Computed values

formula, space group, case, method, remark, result
AlGa3N3P, "P3m1, No. 156", "substitutional In on the Ga site (site 3 of 3), 1 in every 12 substituted", LDA, -, N(E) within ~0.4 eV of EF 0.066 states/eV per atom
D019 yttrium trialuminide, "P63/mmc, No. 194", "neutral Y-site vacancy, periodic cell with 24 atoms", LAK, -, N(E) within ~0.4 eV of EF 0.380 states/eV per atom
δ′-NbN, P63/mmc, "S substituting for N, 1 in 18", PW91, -, N(E) within ~0.4 eV of EF 0.235 states/eV per atom
NiTeSe, "P3m1, No. 156", "substitutional S on the Te site, 1 in every 9 substituted", r2SCAN, -, N(E) within ~0.4 eV of EF 0.440 states/eV per atom
Au4Ti, "I4/m, No. 87", "substitutional Ta on the Ti site, 25% Ta doping", r2SCAN, doubtful, N(E) within ~0.4 eV of EF 0.548 states/eV per atom
GeSi2C2Sn, "P3m1, No. 156", "neutral Ge-site vacancy, periodic cell with 24 atoms", PBEsol, -, N(E) within ~0.4 eV of EF 0.193 states/eV per atom
MoWC2, "Pmm2, No. 25", "neutral native C interstitial, periodic cell with 32 atoms", LDA, -, N(E) within ~0.4 eV of EF 0.199 states/eV per atom
fcc aluminum, -, "Sn on a lattice site, 1 in every 27 substituted", AM05, -, N(E) within ~0.4 eV of EF 0.449 states/eV per atom
Hf3ZrN4, P4/mmm, "neutral N vacancy (next to 5 Hf and 1 Zr), 32-atom cell", PBEsol, -, N(E) within ~0.4 eV of EF 0.313 states/eV per atom
Ti4Si3Ge, "Cmmm, No. 65", "substitutional Sc on the Ti site (site 1 of 2), 25% Sc doping", MS2, -, N(E) within ~0.4 eV of EF 0.603 states/eV per atom
RuO2, P42/mnm, -, LDA, -, N(E) within ~0.4 eV of EF 0.625 states/eV per atom
Hf4Se5Te3, "Cm, No. 8", -, optB88-vdW, -, N(E) within ~0.4 eV of EF 0.188 states/eV per atom
Nb2TaHfC4, "P4/mmm, No. 123", "substitutional Zr on the Ta site, 1 in every 4 substituted", PBEsol, -, N(E) within ~0.4 eV of EF 0.308 states/eV per atom
Al4HfBa, "F-43m, No. 216", -, PBE, -, N(E) within ~0.4 eV of EF 0.600 states/eV per atom
Al2NP, "C222, No. 21", "substitutional O on the P site, (110) biaxial strain ε∥ = +0.8% (ordered-cell indexing), 1 of 8 sublattice sites", PBE, -, N(E) within ~0.4 eV of EF 0.077 states/eV per atom
hexagonal zirconium ruthenium phosphide, -, -, PBE, -, N(E) within ~0.4 eV of EF 0.534 states/eV per atom
Al4CuNi3, "P4/mmm, No. 123", "substitutional Pt on the Ni site (site 2 of 3), 1 in every 12 substituted", PBE, -, N(E) within ~0.4 eV of EF 0.321 states/eV per atom
τ-Co21Zr2B6, -, "neutral O interstitial, periodic cell with 29 atoms", PBE, -, N(E) within ~0.4 eV of EF 1.035 states/eV per atom; spin polarisation in the vicinity of the Fermi level -43.70 %; total spin moment ms of the cell 22.27 Bohr magnetons; maximum local spin moment 1.501 Bohr magnetons
Mo4Ta, "I4/m, No. 87", -, LDA, -, N(E) within ~0.4 eV of EF 0.515 states/eV per atom
ZnAgMg2, "Fm-3m, No. 225", "neutral antisite Zn on the Mg sublattice, periodic cell with 32 atoms", PBE, -, N(E) within ~0.4 eV of EF 0.282 states/eV per atom
Al2TaTi, "P2/m, No. 10", -, r2SCAN, -, N(E) within ~0.4 eV of EF 0.802 states/eV per atom
HfZr3Ti2N6, Cm, "neutral N vacancy (next to 2 Hf, 2 Ti and 2 Zr), 36-atom cell", r2SCAN, -, N(E) within ~0.4 eV of EF 0.382 states/eV per atom
copper chromium diselenide (CuCrSe2), "R3m, No. 160", "neutral Se-site vacancy (6-fold site), periodic cell with 28 atoms", SCAN, -, N(E) within ~0.4 eV of EF 0.062 states/eV per atom; spin polarisation in the vicinity of the Fermi level 88.35 %; total spin moment ms of the cell 21 Bohr magnetons; maximum local spin moment 3.094 Bohr magnetons
Al2Ga3AsSb4, "Cm, No. 8", "neutral antisite Sb on the Al sublattice (next to 1 As and 3 Sb), periodic cell with 30 atoms", LDA, -, N(E) within ~0.4 eV of EF 0.116 states/eV per atom